| compound | space group | expt. | functional | formation energy [eV/atom] |
|---|---|---|---|---|
| Sr3LaSc8O16 | Pm | - | r2SCAN meta-GGA | -3.63 |
| NaBaO(OH) | P21 | - | r²SCAN+rVV10 | -2.00 |
| CaAcCu4 | Immm | - | r2SCAN meta-GGA | -0.13 |
| chalcopyrite CdSnP2 | I-42d | formation enthalpy -89.8 kJ/mol, or -0.233 eV/atom | r2SCAN meta-GGA | -0.18 |
| CdBePo2 | I-42d | - | r²SCAN+rVV10 | -0.20 |
| Ti3Ni intermetallic | P4_2/nbc | - | r2SCAN meta-GGA | -0.17 |
| LiNi2Si2 | I4/mmm | - | DFT (PBEsol) | -0.43 |
| potassium niobium oxide (KNb3O8) | Cmcm | - | r2SCAN meta-GGA | -2.85 |
| potassium lead molybdenum sulfide (KPb6MoS24) | Pm | - | r²SCAN+rVV10 | -0.27 |
| cesium silver aluminum fluoride (Cs2AgAlF6) | Fm-3m | - | r²SCAN+rVV10 | -3.12 |
| KLa4Ti12Bi18 | Fmm2 | - | r²SCAN+rVV10 | -0.54 |
| silver bismuth oxide (AgBiO2) | C2/c | - | r2SCAN meta-GGA | -0.79 |